| crystal | case | method | remark | principal component of A(¹⁹⁵Pt) with the smallest absolute value [MHz] | ¹⁹⁵Pt principal hyperfine coupling constant (second largest in magnitude) [MHz] | ¹⁹⁵Pt principal hyperfine coupling constant (largest in magnitude) [MHz] | core-polarization part of the isotropic ¹⁹⁵Pt hyperfine coupling [MHz] |
|---|---|---|---|---|---|---|---|
| Si | As–Pt defect pair (As_Si–Pt_Si), charge 0, spin 1/2, about Cs symmetry, nucleus: Pt with 3 Si at 2.31 to 2.33 Å and 1 As at 2.43 Å, part of the defect and with the most spin | hybrid DFT (HSE06) | transition-metal guests' couplings missed their lab check; much of the isotropic part may be the PAW potential's error; the orbital term is left out, and may be large | 259 | -511 | -705 | -125 |